Simulation summary

Formula	Functional	Remark	Log10 of the high-pressure rate constant in s⁻¹ (200 °C)	Log10 of the high-pressure rate constant in s⁻¹ (300 °C)	Log10 of the high-pressure rate constant in s⁻¹ (400 °C)
the gas-phase reaction Al(iPr)Cl2 → AlHCl2 + propene	transition-state theory on PBE0-D3(BJ)	not checked against measurements	-3.2	-0.4	1.6
the gas-phase reaction Ti(nPr)Cl3 → TiHCl3 + propene	transition-state theory on r2SCAN-D4//PBE0-D3(BJ)	not checked against measurements; the saddle lies below the separated products	-1.4	1.2	3.0
the gas-phase reaction La(NMe2)3 → LaH(NMe2)2 + MeN=CH2	transition-state theory on ωB97M-V//PBE0-D3(BJ)	not checked against measurements; the saddle lies below the separated products	-1.2	2.5	5.0
gas-phase reaction GaH2(NEtMe) → GaH3 + MeN=CHMe	transition-state theory on ωB97M(2)//PBE0-D3(BJ)	not checked against measurements	-3.7	-0.8	1.3
the gas-phase reaction PH2(vinyl) → PH + C2H4	transition-state theory on PBE0-D3(BJ)	not checked against measurements; the saddle lies below the separated products; the products need a change of spin	-8.4	-4.6	-1.9
the gas-phase reaction TaF4(NMe2) → TaHF4 + MeN=CH2	transition-state theory on CCSD(T)//PBE0-D3(BJ)	not checked against measurements; the saddle lies below the separated products	-8.0	-4.3	-1.7
gas-phase reaction Bi(OtBu)3 → Bi(OH)(OtBu)2 + Me2C=CH2	transition-state theory on ωB97M-V//PBE0-D3(BJ)	not checked against measurements	-12.2	-7.6	-4.4
gas-phase reaction InH2(OMe) → InH + MeOH	transition-state theory on PBE0-D3(BJ)	not checked against measurements	-5.3	-2.0	0.3